formula  space group  system  theory  computed direct band gap [eV]
wulfenite (PbMoO4)  I41/a  at 3 GPa  HSE06  3.678
GaAl4As4Bi  I-4m2  -  BLYP  0.532